- KBrCl₂ in P6₃/mmc, no. 194: GGA-PBEsol static dielectric constant κ 6.0
- CsKScBiSe₄ in P2/m, no. 10: r²SCAN static dielectric constant κ 20.8